Calculated properties

Calculations on orthorhombic Rb2Te2O7 (Pbam, #55) with r2SCAN + SOC yield a valence spin splitting of 0.00 meV, a valence spin splitting coefficient α of 0.00 eV Å, a conduction spin splitting of 0.00 meV and a conduction spin splitting coefficient α of 0.00 eV Å.
Calculations on HTeO3 (Pna21) with r2SCAN + SOC yield a valence spin splitting of 0.00 meV and a conduction spin splitting of 20 meV.
Calculations on tetragonal Ga2AuAgSe4 (I-4, #82) with r2SCAN + SOC yield a valence spin splitting of 12 meV, a valence spin splitting coefficient α of 0.27 eV Å, a conduction spin splitting of 7 meV and a conduction spin splitting coefficient α of 0.66 eV Å.
Calculations on orthorhombic H6Si2O (P2_12_12_1, #19) with r2SCAN + SOC yield a valence spin splitting of 1 meV and a conduction spin splitting of 2 meV.